When a C atom (in C2H5S; bonded to 3 H and C) of reacted EtSH (split into C2H5S (on Hf) and H (on O)) on clean m-HfO₂(1̄11) (surface coverage 0.76 nm⁻²) is calculated with r2SCAN ΔSCF on r2SCAN+rVV10 geometries (remark: not checked against measurements; other products may be lower), the C 1s CLS (reference: C bonded to 3 H and C in gas-phase C2H5SH) is -1.03 eV, the initial-state part of the C 1s shift (relative to C bonded to 3 H and C in gaseous EtSH) is 0.29 eV and the final-state (screening) part of the C 1s shift (relative to C bonded to 3 H and C in gaseous EtSH) is -1.32 eV.